DFT results

| Formula | Symmetry | Theory | Remark | Formation energy referenced to the I4/mmm phases of VZn8 and VPt8 [meV/atom] |
|---|---|---|---|---|
| Pt5VZn3 | Imm2 | AM05 | doubtful: it includes the strain energy of another functional's geometry | -230.3 |